According to DFT (PBEsol), the band of the symmetric Si-H stretch of SiH2 bonded to Ge and Si (one mode per cell) at the reacting site before the step SiH2* → SiH* + H* (bridging neighbouring atoms of two dimers in one row (Si and Ge)) on slab of Si(001) with an otherwise unterminated 2×1 surface (A_cell = 2.4 nm²) has a harmonic wavenumber of 2079 cm-1.
At the r2SCAN+rVV10 level, the band of the antisymmetric C-H stretch of CH3 bonded to C (5 modes per cell) at the reacting site before the step O-H* + O-Hf(NEtMe)3* → (O)2Hf(NEtMe)2* + HNEtMe (earlier: Hf(NEtMe)4 binds at O-H and loses NEtMe as HNEtMe) on a-SiO₂ (4.1 OH/nm²) (A_cell = 1.5 nm²) (remark: such values missed their lab check in r2SCAN+rVV10; one small patch, and a learned potential made the glass) shows a harmonic wavenumber (intensity-weighted mean) of 3100 cm-1, an anharmonic wavenumber (Morse estimate) of 2972 cm-1 and a harmonic wavenumber with D in place of H of 2295 cm-1.